Within r2SCAN+D3(BJ), zinc metatitanate(001) (space group #2) (d$_{slab}$ = 10.0 Å) is found to have an E$_{vac}$ − E$_{VBM}$ of 7.63 eV.

The (110) surface of Mn2FeAs (space group F-43m) (8.0 Å film) was studied in PBEsol (remark: doubtful), where its electronic DOS in a window of about ±0.2 eV centered on the Fermi energy equals 0.829 states/eV per atom, its spin polarisation near the Fermi level equals 46.52 % and its maximum spin magnetic moment on a single atom equals 3.050 μ_B.

La$_{2}$SbO$_{2}$ (space group #139) was studied in LDA, where its electronic DOS in a window of about ±0.2 eV centered on the Fermi energy equals 0.172 states/eV per atom.

Within HSEsol, the (100) surface of SrCoNiP2 (space group I-4m2) (5.7 Å film) (remark: doubtful) is found to have a WF of 3.61 eV.